First-principles data

Compound  Case  Method  Remark  Result
amorphous SiO2 with 4.1 OH per nm²  reaction O-H* + Ru(cymene)(chd) → O-Ru(chd)(cymene·H)* (Ru(cymene)(chd) = (1,3-cyclohexadiene)(p-cymene)ruthenium) at a full inhibitor layer of acetic acid (bound by AcOH + OH* → C2H3O2* + H2O; 3.4 per nm²), less one molecule per cell,, 1.45 nm² cell  ωB97M-V//r²SCAN+rVV10  not checked against measurements; an unconfirmed saddle; one patch of a glass that a learned potential made; the slab has a lower form  transition-state level, with the zero of energy at the separated reactants 1.34 eV; energy barrier with respect to the adsorbed state 2.37 eV; ΔE‡ shift of the TS level by the inhibitor (inhibited − uninhibited, best site on each) 0.81 eV
clean (0001) surface of ruthenium  reaction HfCp(OMe)3 → C8H13HfO3* + H* (by C-H scission; HfCp(OMe)3 = (cyclopentadienyl)trimethoxohafnium) at a full inhibitor layer of acetic acid (bound by AcOH → C2H3O2* + ½ H2; 7.6 per nm²), less one molecule per cell,, 1.57 nm² supercell  rev-vdW-DF2//r²SCAN+rVV10  not checked against measurements  transition-state level, with the zero of energy at the separated reactants 1.05 eV; energy barrier with respect to the adsorbed state 1.69 eV; ΔE‡ shift of the TS level by the inhibitor (inhibited − uninhibited, best site on each) 2.88 eV; energy of the adsorbed products relative to the separated reactants 0.76 eV
amorphous Al$_2$O$_3$ surface bearing 7.2 OH groups per nm²  reaction O-H* + HfCl4 → O-HfCl3* + HCl at a full inhibitor layer of (dimethylamino)trimethylsilane (bound by SiMe3(NMe2) + H* → SiC3H9* + C2H7N; 2.7 per nm²), 1.11 nm² supercell  r²SCAN+rVV10  not checked against measurements; one patch of a glass that a learned potential made; the slab has a lower form  transition-state level, with the zero of energy at the separated reactants -0.04 eV; energy barrier with respect to the adsorbed state 0.73 eV; ΔE‡ shift of the TS level by the inhibitor (inhibited − uninhibited, best site on each) 1.65 eV; energy of the adsorbed products relative to the separated reactants -0.22 eV; reaction energy from the separated reactants to the separated products -0.18 eV
clean (110) surface of tungsten  reaction HfCl4 → HfCl3* + Cl* at a full inhibitor layer of pyrrole (bound by pyrrole → C4H4N* + ½ H2; 4.7 per nm²), 1.48 nm² supercell  optB88-vdW//r²SCAN+rVV10  not checked against measurements  transition-state level, with the zero of energy at the separated reactants 0.68 eV; energy barrier with respect to the adsorbed state 1.44 eV; ΔE‡ shift of the TS level by the inhibitor (inhibited − uninhibited, best site on each) 3.13 eV; energy of the adsorbed products relative to the separated reactants 0.32 eV
amorphous Si$_3$N$_4$, surface groups: 4.3 NH$_2$/nm² + 4.3 NH/nm²  reaction [C2H3O2]* + HfCp2Me2 → Me* + [C2H3O2]Hf(C5H5)2Me (HfCp2Me2 = bis(cyclopentadienyl)dimethylhafnium) at a full inhibitor layer of acetic acid (bound by AcOH + NH2* → C2H3O2* + NH3; 4.3 per nm²), less one molecule per cell,, 1.16 nm² supercell  HSE06-D3(BJ)//r²SCAN+rVV10  not checked against measurements; its edge-sharing tetrahedra may be unusually reactive; one patch of a glass that a learned potential made; the slab has a lower form  transition-state level, with the zero of energy at the separated reactants 1.20 eV; energy barrier with respect to the adsorbed state 2.14 eV; energy of the adsorbed products relative to the separated reactants -1.59 eV; reaction energy from the separated reactants to the separated products -0.77 eV
clean (110) surface of molybdenum  reaction AlMe3 → AlMe2* + Me* (AlMe3 = trimethylaluminium), 1.12 nm² supercell  r²SCAN+rVV10  this method missed its lab check on barriers; a lower path may exist  transition-state level, with the zero of energy at the separated reactants -2.06 eV
amorphous HfO2 with 6.7 OH per nm²  reaction [C4H9O3P]H* + Hf(NMe2)4 → [C4H9O3P]Hf(NMe2)3* + HNMe2 (Hf(NMe2)4 = tetrakis(dimethylamido)hafnium) at a full inhibitor layer of butylphosphonic acid (bound by BuPO3H2 + OH* → PC4H10O3* + H2O; 3.3 per nm²), less one molecule per cell,, 1.19 nm² cell  optB88-vdW//r²SCAN+rVV10  not checked against measurements; from a constrained structure, not a true saddle; one patch of a glass that a learned potential made; the top may be a constrained point on the way into the layer; the true top may be higher  transition-state level, with the zero of energy at the separated reactants -0.71 eV; energy barrier with respect to the adsorbed state 0.57 eV